| compound | space group | system | theory | remark | result |
|---|---|---|---|---|---|
| Sr2CoNbO6 | Fm-3m | neutral Sr vacancy, 40-atom cell | r2SCAN+rVV10 | doubtful | total spin magnetic moment of the cell 18 μ_B |
| palladium tetrafluoride | I41md, #109 | substitutional gold on the palladium site, 1 in 8 | SOGGA | - | total spin magnetic moment of the cell 0.999 μ_B; highest spin moment of any atom 0.359 μ_B |
| CuHg2GaTe4 | I-42m | Ni substituting for Cu, 1 in 4 | PBEsol+SOC | - | total spin magnetic moment of the cell 0.901 μ_B; highest spin moment of any atom 0.496 μ_B; maximum absolute local orbital moment 0.052 μ_B |
| chalcopyrite magnesium silicon arsenide | - | substitutional cobalt on the silicon site, 1 in 10 | N12 | - | total spin magnetic moment of the cell 1 μ_B; highest spin moment of any atom 0.641 μ_B |
| Ba3Y4O9 | R3, #146 | substitutional gold on the yttrium site (site 4 of 4), 6.25% Au | DFT (r2SCAN) | - | total spin magnetic moment of the cell 2 μ_B; highest spin moment of any atom 0.865 μ_B |
| MgTe | F-43m | Ge substituting for Te, 1 in 16 | WC | - | total spin magnetic moment of the cell 2 μ_B; highest spin moment of any atom 1.020 μ_B |
| CaHe2ZrF6 | Fm-3m, #225 | neutral calcium vacancy, 40-atom cell | DFT-PBEsol | - | total spin magnetic moment of the cell 2 μ_B |
| orthorhombic CuGeO3 | Pmma | Pd substituting for Ge, 25% Pd | MVS | not the ground state; doubtful | total spin magnetic moment of the cell 1.999 μ_B; highest spin moment of any atom 0.678 μ_B |
| Al4NP2As | Pmm2 | neutral P vacancy (site 2 of 2), 32-atom cell | DFT (r2SCAN) | - | total spin magnetic moment of the cell 0.999 μ_B; highest spin moment of any atom 0.032 μ_B |
| Bi2Ge3O9 | P63/m, #176 | substitutional strontium on the bismuth site, 1 in 4 | HLE17 | - | total spin magnetic moment of the cell 1.021 μ_B; highest spin moment of any atom 0.189 μ_B |
| strontium orthostannate | P42/ncm, #138 | substitutional potassium on the strontium site, 1 in 8 | r2SCAN+D3(BJ) | - | total spin magnetic moment of the cell 1 μ_B; highest spin moment of any atom 0.188 μ_B |
| Ga7AlAsSb7 | R3m, #160 | neutral antisite aluminum on the antimony sublattice (site 7 of 7), 48-atom cell | r2SCANh | doubtful | total spin magnetic moment of the cell 0.500 μ_B; highest spin moment of any atom 0.027 μ_B |
| chalcopyrite-type CuPN2 | - | substitutional ruthenium on the copper site, 25% Ru | MN15-L | - | total spin magnetic moment of the cell 1 μ_B; highest spin moment of any atom 0.862 μ_B |
| Cs2PtCl2Br2 | Pmm2 | Te substituting for Br, 1 in 8 | AM05 | - | total spin magnetic moment of the cell 1 μ_B; highest spin moment of any atom 0.333 μ_B |
| Y2ScAlN4 | I-4, #82 | neutral aluminum vacancy, 40-atom cell | DFT (r2SCAN) | - | total spin magnetic moment of the cell 3 μ_B; highest spin moment of any atom 0.515 μ_B |
| Ca2MnO4 | Cmce | neutral O vacancy (6-fold site), 28-atom cell | r2SCAN+rVV10 | not the ground state | total spin magnetic moment of the cell 14 μ_B; highest spin moment of any atom 3.494 μ_B |
| MgZn2Se2Te | Imm2, #44 | substitutional gold on the magnesium site, 1 in 5 | DFT-PBEsol | doubtful: the moment doesn't fit the electron count, so bands are partly filled on this k-mesh | total spin magnetic moment of the cell 0.777 μ_B; highest spin moment of any atom 0.130 μ_B |
| Bi2Si3O9 | P63/m, #176 | substitutional ruthenium on the bismuth site, 1 in 4 | DFT-PBEsol | - | total spin magnetic moment of the cell 1 μ_B; highest spin moment of any atom 0.642 μ_B |
| lithium tetracyanoborate | P-43m, #215 | substitutional silicon on the boron site, 1 in 4 | DFT (r2SCAN) | - | total spin magnetic moment of the cell 1 μ_B; highest spin moment of any atom 0.052 μ_B |
| Rb2Ag2GeS4 | C2/c | P substituting for S (site 2 of 2), 1 in 16 | r2SCAN+D3(BJ)-ATM | - | total spin magnetic moment of the cell 1 μ_B; highest spin moment of any atom 0.330 μ_B |
| HgZn4S4Se | Cm | neutral Zn vacancy (site 4 of 4), 30-atom cell | OFR2 | doubtful: the moment doesn't fit the electron count, so bands are partly filled on this k-mesh | total spin magnetic moment of the cell 1.56 μ_B; highest spin moment of any atom 0.182 μ_B |
| AuAlS2 | P42/m | neutral Au vacancy, 32-atom cell | r2SCAN+D3(BJ)-ATM | - | total spin magnetic moment of the cell 1 μ_B; highest spin moment of any atom 0.294 μ_B |
| CuTa2O6 | Imm2 | Nb substituting for Ta, 1 in 8 | DFT-PBEsol | - | total spin magnetic moment of the cell 4 μ_B; highest spin moment of any atom 0.578 μ_B |
| PdCuP2O7 | C2, #5 | neutral oxygen vacancy (site 4 of 4), 33-atom cell | DFT-PBEsol | not the ground state; doubtful | total spin magnetic moment of the cell 2.988 μ_B |
| CsCuS4 | P212121, #19 | substitutional antimony on the sulfur site (next to 1 Cu and 1 S), 1 in 32 | DFT-PBEsol | - | total spin magnetic moment of the cell 1 μ_B; highest spin moment of any atom 0.199 μ_B |
| ordered HgS0.25Te0.75 | P-4m2, #115 | substitutional silver on the mercury site (next to 4 Te), 1 in 16 | TM | doubtful | total spin magnetic moment of the cell 0.492 μ_B; highest spin moment of any atom 0.058 μ_B |
| RbNaS | P4/nmm | Pb substituting for Na, 1 in 8 | PBEsol+D3(BJ) | - | total spin magnetic moment of the cell 0.926 μ_B; highest spin moment of any atom 0.164 μ_B |
| cassiterite (stannic oxide) | - | substitutional iridium on the tin site, 1 in 8 | DFT-PBEsol | - | total spin magnetic moment of the cell 1.031 μ_B; highest spin moment of any atom 0.523 μ_B |
| Mg4Zn3O7 | R3m, #160 | substitutional silver on the magnesium site (site 3 of 4), 8.33% Ag | DFT-PBEsol | - | total spin magnetic moment of the cell 1 μ_B; highest spin moment of any atom 0.378 μ_B |
| SnSi2N4 | Cc, #9 | substitutional oxygen on the nitrogen site (site 2 of 4), 1 in 16 | vdW-DF-cx | - | total spin magnetic moment of the cell 0.944 μ_B; highest spin moment of any atom 0.316 μ_B |
| LiTl2TiCl6 | R-3, #148 | neutral titanium vacancy, 40-atom cell | hybrid DFT (HSE06) | - | total spin magnetic moment of the cell 0.000 μ_B; highest spin moment of any atom 0.000 μ_B |
| BaTiAs2O8 | P-3 | Cl substituting for O (4-fold site), 1 in 24 | DFT-PBEsol | - | total spin magnetic moment of the cell 1 μ_B; highest spin moment of any atom 0.234 μ_B |